Task: estimate the r2SCAN with half a core hole result for an O atom (neighbours Ga at 1.88 Å (which has 4 O), Zn at 2.04 Å (4 O), In at 2.11 Å (5 O), Zn at 2.37 Å (4 O); 2.05 Å from the defect) at an O vacancy (charge +2; the missing O was bonded to 2 In and 2 Zn; nearest metals Zn at 2.1 Å, In at 2.3 Å, In at 2.4 Å, Zn at 2.6 Å and Ga at 3.2 Å) in non-crystalline InGaZnO<sub>4</sub> (broadening width 1 eV, energies corrected to reproduce the experimental peak in ZnO) (remark: such values missed their lab check; a learned potential made the glass).
Answer: O K-edge absorption threshold (taken at a cross-section of 0.25 Mb) 531.82 eV, O K-edge XAS centroid (528–548 eV) 538.58 eV, photon energy of the 1st of 3 absorption maxima at the oxygen K edge 534.4 eV, O K-edge XAS peak position (peak 2 of 3) 537.9 eV and photon energy at the 3rd of 3 O K-edge absorption maxima 540.4 eV